DFT results

We ran PBEsol, at 300 K with vibrations on monoclinic HfZrN3 (C2/m, monoclinic) and found that its vibrationally corrected PBEsol equilibrium volume at 300 K is 11.68 Å³ per atom.

When monoclinic CsSbO2 (C2/c, monoclinic) is calculated with PBE, the cell volume per atom is 25.6 Å³ per atom.